First-principles data

r2SCAN run on monoclinic CaCoF₅ [C2/m], -3% equibiaxial strain in (001) finished: magnetization M = 0.00 μB/atom
HSE06 run on MgMn3Hg2Te6 [C2] finished: magnetization M = 1.25 μB/atom